{"formula": "Hf₄TeSe₃H₄I₄", "sg": "R3m", "xc": "MACE-MPA-0+D3(BJ) (machine-learned potential)", "elastic modulus C44 [GPa]": 8.83, "maximum zone-centre vibrational frequency of the computational cell [cm-1]": 1123, "mixing enthalpy with respect to R3m HfTeHI and R3m HfSeHI [meV/atom]": 3.997, "Poisson's ratio ν_H in the Hill approximation": 0.250}
{"formula": "lacunar spinel V₄AlS₈", "sg": "F4̄3m", "case": "O_S (3-fold site), O doping level: 12.5%", "xc": "hybrid DFT (HSE06)", "DOS near E_F (about ±0.4 eV) [states/eV per atom]": 0.004, "total magnetization of the cell [Bohr magnetons]": 5, "largest local spin magnetic moment μ_spin [Bohr magnetons]": 1.796}
{"formula": "Zn₂HfO₄", "sg": "C2/m", "xc": "DFT (r2SCAN)", "formation enthalpy [eV atom⁻¹]": -2.6}
{"formula": "MgV₄O₁₀", "sg": "Amm2", "case": "Ti_V (9-fold site), 1/12 substitution", "xc": "hybrid DFT (HSE06)", "energy of substitution [eV]": -1.4}